Simulation summary

| crystal | symmetry | case | method | remark | result |
|---|---|---|---|---|---|
| N vacancy close to the Si(001)/Si₄O₅N₂ interface | - | 3.0 Å into the a-Si₄O₅N₂ layer from interface 2, bonded to 3 Si, E_F at E_V(Si), reference: N₂ molecules | HSE | one site in one model; the defect moves or rebonds away from this site; not checked against measurements | E_f (q = +1) 2.79 eV; E_f (q = -1) 3.96 eV |
| hydrogenated amorphous carbon (a-C:H, 36 at.% H, C₉₆H₅₄ cell) | - | one triplet O2 molecule, site: one cell's bottleneck, ring: 21 C, center to nearest atom of undisturbed glass: 1.44 Å, shortest contact: O–H 1.94 Å | PBE0-D3(BJ) on r2SCAN+rVV10 geometries | not checked against measurements; the glass is a bond-switching model; the search can miss sites where the gas takes an electron or reacts | percolation barrier for permeation through the glass, measured from the free gas 1.12 eV |
| non-crystalline Si₃N₄ with 4.3 surface NH₂ and 4.3 surface NH per square nanometer | - | bis(ethylcyclopentadienyl)ruthenium adsorbed on a full inhibitor layer of 1,2,4-triazole (bound by triazole + NH2* → C2H2N3* + NH3; 3.4 per nm²), 1.16 nm² surface unit cell, gas-phase pressure of 10 Pa | transition-state theory on r2SCAN+rVV10 | not checked against measurements; one patch of a glass that a learned potential made; the slab has a lower form; with estimated vibrations | base-10 logarithm of the equilibrium fractional coverage of the intact adsorbate at 250 °C, without reactions -6.7 |
| a-Al₂O₃ with an OH site density of 7.2 sites/nm² | - | RuO4 adsorbed, 1.11 nm² surface unit cell, gas-phase pressure of 10 Pa | transition-state theory on ωB97M-V//r2SCAN+rVV10 | not checked against measurements; includes a surface proton's move; one patch of a glass that a learned potential made; the slab has a lower form | base-10 logarithm of the equilibrium fractional coverage of the intact adsorbate at 250 °C, without reactions -4.8 |
| In-Ga-Zn oxide (amorphous, 1:1:2 metal atomic ratio) | - | Zn atom (bonded to 3 O; 3.35 Å from the defect) at an O vacancy (charge +2; the missing O was bonded to 1 In, 1 Ga and 2 Zn; nearest metals Zn at 2.4 Å, Zn at 2.4 Å, Ga at 2.6 Å, Zn at 3.3 Å and Ga at 3.4 Å) | HSE06 on r2SCAN geometries | such values missed their lab check; a learned potential made the glass; includes a lasting rearrangement of the glass | ⁶⁷Zn C_Q 48.7 MHz |
| hydroxylated wurtzite ZnO(0001) with 5.6 bridging OH/nm² | - | reaction O-H* + ZnEt2 → O-ZnEt* + C2H6 (first ligand exchange), cell cross-section 1.08 nm² parallel to the surface | r2SCAN+rVV10 | not checked against measurements; other bonds change too; the polar slab has an unscreened field | reaction energy from separated reactants to separated products -1.47 eV; desorption energy of the volatile product 0.44 eV |
| bare Mo(110) versus 4H-SiC(0001), with one H on each top Si atom | - | initial uptake of MoO2Cl2 after the inhibitor aniline (100 Pa; a layer with a one-molecule gap in each cell wherever it stays), P_prec = 10 Pa | transition-state theory on r2SCAN+rVV10 (no better than guessing on published processes) | this method missed its lab check on sticking probabilities; first steps on ideal surfaces, not a film's selectivity; the limits are for a further step that takes 1 s or no time; this approach missed its lab check on selectivity; uptake on Mo(110) may be too high | lower limit of log10 of the uptake rate on Mo(110) over that on H-terminated SiC (400 °C) 11.3; lower limit of log10 of the uptake rate on Mo(110) over that on H-terminated SiC (550 °C) 10.1; upper limit of log10 of the uptake rate on Mo(110) over that on H-terminated SiC (400 °C) 12.4; upper limit of log10 of the uptake rate on Mo(110) over that on H-terminated SiC (550 °C) 13.2 |
| glassy InGaZnO₄ | - | In atom (with a share of the trapped electrons; neighbours O at 2.17, 2.20, 2.22 and 2.25 Å; nearest metal In at 2.84 Å; 2.03 Å from the defect) at an O vacancy (charge 0; the missing O was bonded to 2 In, 1 Ga and 1 Zn; nearest metals In at 2.0 Å, In at 2.1 Å, Ga at 2.4 Å, Zn at 2.4 Å and In at 3.2 Å) | r2SCAN ΔSCF | not checked against measurements; a learned potential made the glass | E_B(In 3d) − ⟨E_B(In 3d, defect-free film)⟩ -0.28 eV |
| near-interfacial V_O center in the SiO₂ (amorphous)/β-Ga₂O₃(2̄01) stack | - | z = 1.4 Å into a-SiO₂ (z = 0 at interface 1), bonding neighbors: 2 Si | HSE | one site in one model; a metastable level; not converged with the cell's size; this method missed its lab check; includes rebonding | mass-weighted displacement ΔQ between charge states +2 and +1 17.5 amu^½ Å |
| clean Si(001)-(2×1) with a single subsurface As dopant atom just under the site | - | reaction Si2H6(g) → Si2H5* + H* (dissociative adsorption) at the two atoms of one dimer (bare Si and bare Si), cell cross-section 2.36 nm² parallel to the surface | transition-state theory on r2SCAN+rVV10 | this method missed its lab check on barriers; a lower path may exist | log10 k_ads→TS (k in s⁻¹) at 800 °C 10.3; log10 k_ads→TS (k in s⁻¹) at 1000 °C 10.7 |
| methylated a-SiO₂ representing SiOCH, with surface densities of 2.8 nm⁻² for Si-CH₃ and 1.4 nm⁻² for OH | - | reaction O-H* + Ru(PhEt)(Et-chd) → O-Ru(PhEt)(Et-chd·H)* (Ru(PhEt)(Et-chd) = (1-ethyl-1,4-cyclohexadiene)(ethylbenzene)ruthenium) at a full inhibitor layer of (dimethylamino)trimethylsilane (bound by SiMe3(NMe2) + H* → SiC3H9* + C2H7N; 0.7 per nm²), cell footprint 1.45 nm² | r2SCAN+rVV10 | a spectator ligand has slipped on or left its metal; one patch of a glass that a learned potential made; the slab may have a lower form | q_B(reacting O, TS) from Bader charge analysis -1.48 e; q_B(reacting H, TS) from Bader charge analysis 0.28 e; q_B(reacting Ru, TS) from Bader charge analysis 0.75 e; q_B(reacting C, TS) from Bader charge analysis -0.19 e |
| Pd segregant at the coincidence interface between Cu(111) and β-Si₃N₄(0001) | - | A = 0.50 nm² per solute, coincidence lattice of 9:1 surface meshes, azimuthal rotation 0°, Si₃N₄ strained by -0.3% and -0.3% | r²SCAN | not checked against measurements; an idealized interface, with no sites tried inside the Si3N4; the conductor would break within itself first; the fracture surfaces are metastable | E_seg,FS (solute, bulk Cu substitutional site to Cu fracture surface, negative if bound) -0.14 eV |
| amorphous In-Zn-O with In:Zn = 1:2 | - | O atom (neighbours Zn at 1.97 Å (which has 4 O), Zn at 2.14 Å (4 O), In at 2.25 Å (6 O), In at 2.34 Å (5 O), In at 2.62 Å (6 O); 2.53 Å from the defect) at interstitial H (charge 0; as H on metal; nearest metals Zn at 1.8 Å, Zn at 2.0 Å, In at 2.2 Å, Zn at 3.1 Å and Zn at 3.1 Å) | r²SCAN | a learned potential made the glass; the structure isn't a minimum in HSE06; this form is never the stable one in HSE06 | ¹⁷O a_iso -17.2 MHz; ¹⁷O HFC tensor principal value of least magnitude -2.2 MHz; principal ¹⁷O HFCC (middle in magnitude) -2.6 MHz; largest-magnitude principal value of the ¹⁷O hyperfine tensor -46.7 MHz |
| F_O in the W(110)/a-HfO₂/W(110) stack with 6.2 excess O per nm² | - | in amorphous HfO₂, 9.5 Å from the outermost electrode layer at interface 1, site with 4 Hf nearest neighbours, areal density 8.8×10¹³ cm⁻² | r²SCAN | one site in one model; includes a wider rearrangement of the stack; not checked against measurements | formation energy with E_F at the electrode Fermi level, relative to F₂ and O₂ molecules -0.38 eV |
| clean Pt(111) | - | reaction MoO2Cl2 → MoO2Cl* + Cl*, cell footprint 1.07 nm² | optB88-vdW//r2SCAN+rVV10 | r2SCAN+rVV10 missed its lab check on barriers; a higher saddle may lie on the way; a lower path may exist; its electronic state is in doubt; the adsorbed molecule has a nearly broken bond | E_TS − E_IS, with the adsorbed state as initial state (IS) 0.10 eV |
| NiZnSb | F-43m | - | RPBE | - | cell length a 6.0163 Å |
| the gas-phase dissociative electron attachment e⁻ + CHF2Cl → CHF2 + Cl⁻ | - | - | CCSD(T)//ωB97X-D3(BJ) | not checked against measurements | thermochemical onset at 0 K 0.12 eV |
| neutral Ne atom interacting with a neutral Pt atom in vacuum | - | lowest state found, referenced to the free atoms | scalar-relativistic r2SCAN | not checked against measurements | potential energy of interaction with the atoms 0.25 Å apart 7472.4 eV; potential energy of interaction with the atoms 0.3 Å apart 4778.8 eV; potential energy of interaction with the atoms 0.35 Å apart 3198.4 eV; potential energy of interaction with the atoms 0.4 Å apart 2229.2 eV; potential energy of interaction with the atoms 0.45 Å apart 1597.5 eV; potential energy of interaction with the atoms 0.5 Å apart 1162.2 eV |
| θ-CuAl2 | I4/mcm | r2SCAN structure | GGA-PBEsol | - | ballistic conductance per unit area across the (001) plane 1.13 ×10¹⁵ S/m²; ballistic conductance per unit area across the (100) plane 0.962 ×10¹⁵ S/m²; ballistic conductance per unit area across the (110) plane 0.920 ×10¹⁵ S/m²; ballistic conductance per unit area across the (101) plane 1.01 ×10¹⁵ S/m²; ballistic conductance per unit area across the (111) plane 1.00 ×10¹⁵ S/m² |
| cubic scandium(III) oxide | #206 | nitrogen dopant on an oxygen site neighboring an oxygen vacancy, charge +1, atom: O with 4 Sc at 1.97 to 2.21 Å, 4.3 Å from the defect | r²SCAN | - | ground-state q_Bader(O) -1.35 e; change in O Bader charge relative to the perfect crystal 0.03 e |
| rutile SnO2 | P42/mnm | Ru on Sn's site, in its lowest form at each charge | DD-r2SCAN | not checked against measurements | relaxation volume in charge state +1 with the Fermi level at the valence band maximum -5.1 Å3; relaxation volume at charge +1, Fermi level at the bottom of the conduction band 3.5 Å3 |
| gas-phase dissociation InMe2(iBu)⁻ → InMe(iBu)⁻ + CH3 | - | - | ωB97M-V//ωB97X-D3(BJ) | not checked against measurements | fragmentation energy at 0 K 1.72 eV |
| amorphous In-Ga-Zn oxide (In:Ga:Zn = 5:1:6) | - | O atom (neighbours Zn at 2.06 Å (which has 4 O), In at 2.09 Å (4 O), In at 2.12 Å (5 O); 2.04 Å from the defect) at an O vacancy (charge +2; the missing O was bonded to 4 In; nearest metals In at 1.8 Å, In at 2.2 Å, In at 2.2 Å, In at 2.8 Å and In at 3.6 Å), 1 eV broadening, energy scale calibrated to ZnO's measured peak | LAK with a full core hole on r2SCAN geometries | not checked against measurements; a learned potential made the glass; includes a lasting rearrangement of the glass | O K-edge XAS peak cross-section (1st of 3 peaks) 0.93 Mb; O K-edge XANES peak height (absolute cross section, 2nd of 3 peaks) 0.53 Mb; O K-edge XAS peak height (absolute cross section, 3rd of 3 peaks) 0.54 Mb |
| neutral Si–Ge bond hydrolysis in SiH(GeH₃)(SiH₃)–GeH₃ (SiGe cluster model) in water | - | associative reaction in pure water with 3 more waters included explicitly | ωB97M-V/C-PCM//B3LYP-D4 | this method missed its lab check; no saddle was found, so a constrained structure stands in for it | Gibbs free energy of TS2 (Si–Ge bond cleavage) relative to the separated reactants at 25 °C 136.0 kJ mol⁻¹ |
| reaction Ir(MeCp)* + H* → Ir* + MeCpH* on Ir(211) | - | MeCpH: 1-methylcyclopentadiene | harmonic transition-state theory on optB88-vdW//rev-vdW-DF2 | the same calculation in rev-vdW-DF2 missed its lab check on barriers; the saddle is only one stage's, and another may be higher; the barrier may be too low, as DFT didn't follow the whole path; DFT didn't follow the whole path | log10 of the forward rate coefficient in s⁻¹ per surface site at 200 °C, for unit coverages of the reactants -5.0; log10 of the forward rate coefficient in s⁻¹ per surface site at 300 °C, for unit coverages of the reactants -2.2; log10 of the forward rate coefficient in s⁻¹ per surface site at 400 °C, for unit coverages of the reactants -0.2; log₁₀(k_−1/s⁻¹), reverse step, per site with θ = 1 for each reacting adsorbate, T = 300 °C 1.9 |
| Ge(100)-(2×1):Cl with one Cl on each dimer atom | - | etch step (*Ge)GeCl3 → *GeCl + GeCl2(g) (GeCl2 leaving; once the site has reacted with 2 HCl), simulation cell with a 1.28 nm² cross-section parallel to the surface | HSE06-D3(BJ)//r2SCAN+rVV10 with a CCSD(T) cluster correction | r2SCAN+rVV10 missed its lab check on barriers; includes the strain of a crowded layer | kinetic barrier 1.16 eV; activation energy of the reverse reaction, measured from the adsorbed products 1.01 eV |
| amorphous In-Ga oxide (In:Ga = 2:1) | - | Ga atom (bonded to 5 O; 3.88 Å from the defect) at interstitial H (charge -1; as a hydroxyl; nearest metals Ga at 2.3 Å, In at 2.6 Å, Ga at 2.7 Å, In at 3.0 Å and Ga at 3.5 Å) | r²SCAN | such values missed their lab check; a learned potential made the glass; it may ionize in a larger cell; metals trap two of the electrons, and in HSE06 such forms are almost never as stable as charge +1; includes a lasting rearrangement of the glass | gallium-71 quadrupolar coupling C_Q -24.2 MHz; EFG tensor asymmetry 0.33 |
| anion-substituted WZ Zn₀.₆₇Mg₀.₃₃O ([Se] = 2.08% of anions) | - | cell and ions relaxed to zero stress, single Zn₃₂Mg₁₆O₄₇Se SQS cell | r2SCAN+rVV10 | - | mean net Bader charge of Zn 1.26 e; mean net Bader charge of Mg 1.74 e; mean net Bader charge of O -1.43 e; mean net Bader charge of Se -0.93 e |
| 4H-silicon carbide | - | nickel dopant on a silicon site, 4H polytype, charge 0, spin 1, on the hexagonal site of Si, about Cs symmetry, nucleus: Si with 4 C at 1.87 to 1.89 Å, 3.11 Å from the atom with the most spin, mean of 2 alike | HSE | the isotropic part lacks core polarization | smallest-magnitude principal value of the ²⁹Si hyperfine tensor -6.95 MHz; middle principal silicon-29 HFC value by magnitude -7.37 MHz; largest-magnitude principal component of A(²⁹Si) -9.47 MHz |
| WOCl₄_ads → WOCl₃_ads + Cl_ads on silicon-terminated tetragonal WSi₂(112) | - | - | rev-vdW-DF2 | this method missed its lab check; the barrier may be too low, as DFT didn't follow the whole path; the saddle is mainly another motion than the bond's breaking | E_TS − E_IS, with the adsorbed reactant as initial state 0.36 eV; transition-state level on the energy profile, with the gas-phase reactant as zero -1.96 eV |
| surface reaction CH₃C(CH)CH₂_ads → CH₃C(CH)CH_ads + H_ads on NiAl(110), Al/Ni termination | - | - | rev-vdW-DF2 | not checked against measurements | ΔE_r (each adsorbed species calculated separately) 0.04 eV |
| gaseous SiMe2(SH) | - | name: dimethyl(sulfanyl)silicon | r2SCAN-D4//ωB97X-D3(BJ) | not checked against measurements | IP_vert 7.40 eV; adiabatic ionization energy (AIE) 6.37 eV; EA_v 0.45 eV; EA_adiab 1.21 eV; anion vertical detachment energy 1.94 eV |